First-principles data

Formula; Symmetry; System; Method; Remark; Result
gas-phase dissociative electron attachment e⁻ + B(SiMe3)Cl2 → B(SiMe3)Cl⁻ + Cl; -; -; PBE0-D3(BJ)//ωB97X-D3(BJ); "not checked against measurements; a ground state's spin is unsure"; thermochemical threshold energy at 0 K 4.30 eV
indium gallium zinc oxide; R3m, rhombohedral; point defect B_{Ga}, direction-averaged, ordered cell, neutral charge state, n_def = 1×10^20 cm^-3; r2SCAN + T-matrix and Boltzmann transport; "this method missed its lab check; the real, disordered material conducts heat much less well"; "lattice thermal conductivity at 200 K 33.2 W/(m K); lattice thermal conductivity at 400 K 15.0 W/(m K); lattice thermal conductivity at 600 K 9.86 W/(m K)"
a-SiO2 with an OH site density of 4.1 sites/nm²; -; "reaction O-[C3H9Si]* + InCp → O-In* + [C3H9Si]C5H5 (InCp = (cyclopentadienyl)indium) at a full inhibitor layer of (dimethylamino)trimethylsilane (bound by SiMe3(NMe2) + H* → SiC3H9* + C2H7N; 2.8 per nm²), less one molecule per cell,, 1.45 nm² supercell, gas pressure 10 Pa"; transition-state theory on ωB97M-V//r2SCAN+rVV10; "not checked against measurements; one patch of a glass that a learned potential made; the slab has a lower form; with estimated vibrations"; log10 of the rate constant of the reaction from the adsorbed state in s⁻¹ (250 °C) -12.7
COH on Rh(211); -; -; rev-vdW-DF2; this method missed its lab check; formation energy (against CH4(g), H2O(g) and H2(g)) 0.90 eV
monoclinic hafnia; -; (F_{O}–F_{i}) defect complex, charge -1, spin 1/2, on the O site with 3 Hf at a mean 2.08 Å, about C1 symmetry, nucleus: F with 3 Hf at 2.18 to 2.30 Å, 1 F at 2.23 Å and 1 O at 2.39 Å, part of the defect, 2.3 Å from the atom with the most spin; hybrid DFT (HSE06); in a test radical the isotropic part was over 25% off the all-electron value; "principal ¹⁹F hyperfine value (smallest in size) 0.15 MHz; principal ¹⁹F hyperfine value (middle in size) 0.90 MHz; principal ¹⁹F hyperfine value (largest in size) 15.3 MHz; core-polarization part of the isotropic ¹⁹F hyperfine coupling -1.87 MHz"
reaction chd* → cyclo[CH2CHCHCHCHCH]* + H* on Mo(110) precovered with 10.7 H per nm²; -; 1.12 nm² cell, chd: 1,3-cyclohexadiene; harmonic transition-state theory on RPBE//rev-vdW-DF2; may be too fast, as any rise to the separated fragments isn't counted; "log10 of the forward rate constant in s⁻¹ (200 °C) 11.1; log10 of the forward rate constant in s⁻¹ (300 °C) 11.5; log10 of the forward rate constant in s⁻¹ (400 °C) 11.7"
the gas-phase dissociative electron attachment e⁻ + TiCl(NMe2) → TiCl⁻ + NMe2; -; -; B2GP-PLYP-D3(BJ)//ωB97X-D3(BJ); not checked against measurements; thermochemical threshold energy at 0 K 2.50 eV
amorphous indium gallium zinc oxide with an atomic ratio of In:Ga:Zn = 1:3:2; -; "In atom (bonded to 5 O; 3.64 Å from the defect) at interstitial H (charge +1; as a hydroxyl; nearest metals Zn at 2.4 Å, Zn at 2.5 Å, In at 2.6 Å, Zn at 2.7 Å and Zn at 3.0 Å)"; DFT (r2SCAN); "not checked against measurements; a learned potential made the glass; without the cell's charged background, about 0.2 eV higher per unit of positive charge; with the core hole its sign may differ"; "initial-state In 1s binding-energy shift (relative to its element's mean in the defect-free film) 0.23 eV; initial-state In 1s binding-energy shift (relative to the same atom without the defect) -0.06 eV"
alpha-Al2O3; R-3c; Ta on Al's site; DD-RSH-CAM; "spin-orbit coupling matters here, and is left out; less sure for a partly filled d or f shell; the host's gap may be too wide"; "transition level above valence band (-1/-2) 9.13 eV; transition level below conduction band (-1/-2) 0.85 eV"
zinc-blende GeSi; F-43m; V on Ge's site, ordered model, charge -1, 2 unpaired electrons, no free-carrier scattering, 1e20 defects/cm³; HSE06 (partly with r2SCAN force constants) + T-matrix and Boltzmann transport; "the same calculation in r2SCAN missed its lab check on dopants that give free carriers; leaves out scattering by the defect's spin or reorientation; from a small supercell, whose images affect the defect strongly; the real, disordered material conducts heat much less well"; "reduction of the lattice thermal conductivity at 300 K 59 %; added thermal resistivity at 300 K 11 m K/kW"
β-Si3N4(0001) with NH2 and NH coverages of 6.0 and 6.0 nm⁻²; -; "band of the Si-C stretch of CH3 bonded to Si (mixed with the rock of CH3 bonded to Si; bend of NH bonded to two Si; one mode per cell) at the reacting site after the step N-H* + SiMe3Cl → N-SiMe3* + HCl, in-plane cell area of 1.5 nm²"; rev-vdW-DF2; the product may have lower forms; mean length of the stretching bonds 1.884 Å
HCl adsorbed on bare β-Ga2O3(010); -; coverage 0.73 per nm², reacted: split into Cl (on Ga) and H (on O), 1 Cl-H bond opened; HSE06-D3//r2SCAN+rVV10; "not checked against measurements; the surface is metastable, as it has a lower form; other products may be lower"; reactive adsorption energy from the gas (negative if exothermic) -3.03 eV